First-principles data

formula & space group & case & method & remark & cleaving energy [J/m²] \\
\hline
ordered GaTe₀.₅Se₀.₅ & C2/m, No. 12 & sheet, 1 layer & rVV10 & - & 0.31 \\
CuC₄N₂H₄Cl₂ & C2/m, No. 12 & sheet, 3 layers & HSE06+D3 & - & 0.29 \\
kermesite (Sb₂OS₂) & P1̄, No. 2 & sheet, 1 layer & r2SCAN+D3(BJ) & - & 0.40 \\
CaPb₂Br₆ & C2/m, No. 12 & sheet, 1 layer & rVV10 & - & 0.25 \\
LuSbI6 & C2 & sheet, 1 layer & MACE-MPA-0+D3(BJ) (machine-learned potential) & - & 0.20 \\
ordered SnS₀.₅Se₁.₅ & P2/m, No. 10 & sheet, 1 layer & r2SCAN+D3(BJ) & - & 0.29 \\
alpha-As & - & sheet, 2 layers & PET-OMat-S+D3(BJ) (machine-learned potential) & - & 0.77 \\
AlPSiS & P3m1, No. 156 & sheet, 3 layers & LDA & - & 0.18 \\
Hf₃TiS₄Se₄ & Cm, No. 8 & sheet, 1 layer & PET-OMAD-S+D3(BJ) (machine-learned potential) & - & 0.71 \\
HfTi₂Te₆ & P3̄1m, No. 162 & sheet, 1 layer & rVV10 & - & 0.46 \\
BaSeS & Cmcm & sheet, 3 layers & HSE06+D3 & - & 0.25 \\
Cu₂MoCl₆ & R3, No. 146 & sheet, 1 layer & r2SCAN+D3(BJ) & - & 0.31 \\
orthorhombic SiP₂ & Pnma, No. 62 & sheet, 1 layer & r2SCAN+D3(BJ) & - & 0.36 \\
In₂Po₅ & C2/m, No. 12 & sheet, 2 layers & LDA & - & 0.29 \\
CrTe₂I & C2/m, No. 12 & sheet, 1 layer & MACE-MPA-0+D3(BJ) (machine-learned potential) & - & 0.44 \\
Bi₅SbS₄Te₅ & Cm, No. 8 & sheet, 2 layers & PET-OMat-S+D3(BJ) (machine-learned potential) & - & 0.37 \\
Sn₂O₃ & C2/m, No. 12 & sheet, 2 layers & r2SCAN+D3(BJ) & - & 0.35 \\
PbZnSeTe & P3m1 & sheet, 3 layers & PET-OMat-S+D3(BJ) (machine-learned potential) & - & 0.41 \\
γ-InSe & R3m & sheet, 3 layers & HSE06+D3 & - & 0.19 \\
Ti₂ZrMoTe₈ & P2/m, No. 10 & sheet, 1 layer & r2SCAN+rVV10 & not the ground state & 0.36 \\
ordered In₀.₅Ga₀.₅Te & P3̄m1, No. 164 & sheet, 1 layer & rVV10 & - & 0.32 \\
HfZrS₃Se & C2/m, No. 12 & sheet, 1 layer & rVV10 & - & 0.37 \\
AlSiTe & R3̄m, No. 166 & sheet, 1 layer & rVV10 & - & 0.33 \\
HfBiTe & R3̄m, No. 166 & sheet, 3 layers & rev-vdW-DF2 & - & 0.43 \\